Mo1 N2 Ti1 (P-6m2, no. 187); MACE-MPA-0 (machine-learned potential); formation energy -0.97 eV per atom
Ba1 Te4 Th1(110) (C2/m, no. 12), t_film = 5.7 Å; DFT (r2SCAN); electron affinity 3.98 eV
In3GaP3Sb (Pm), neutral In interstitial, 32-atom cell; revTPSS (remark: doubtful); net spin moment of the cell 0.330 μB; largest spin moment on one atom 0.036 μB
Ge1 Te4 Zr1(110) (Cmc2_1, no. 36), t_film = 11.5 Å; DFT (PBE); electron affinity 4.20 eV
Br1 Cl4 I1 Li6 (Cmmm, no. 65); DFT (PBEsol); mean distance from I to its 6 nearest neighbours 2.730 Å
C1 Hf2 N1 (P4/mmm, no. 123), substitutional S on the N site, dopant: S, 25%; DFT (PBEsol); density of states within about 0.4 eV of the Fermi level 0.251 states/eV per atom
Sc5AlIn2N8 (P2); PET-MAD-S 1.6+D3(BJ) (machine-learned potential); volume 11.1 Å³ per atom
ordered Hf0.8Ti0.2C (C2/m, no. 12), substitutional Nb on the Hf site (site 2 of 2), site fraction 1/12; vdW-DF-cx (remark: doubtful: it includes the strain energy of another functional's geometry); substitution energy 0.65 eV
Hg3Zn3Se3Te2S (P31m); DFT (LDA) (remark: doubtful: it includes the strain energy of another functional's geometry); formation energy -0.34 eV per atom
tetragonal copper tetraiodomercurate(101), t_film = 16.7 Å; DFT (PBE); mean distance to the nearest neighbour 2.635 Å; distance between the film's outermost nuclei 15.63 Å; shortest distance between two atoms 2.545 Å
Ga2AlP2As (I-4m2), (100) surface, 3.9 Å film; DFT (r2SCAN); electron affinity 3.61 eV
Ge2 Pb1 Si1 (R3m, no. 160); PBEsol+D3(BJ); density of states within about 0.2 eV of the Fermi level 0.140 states/eV per atom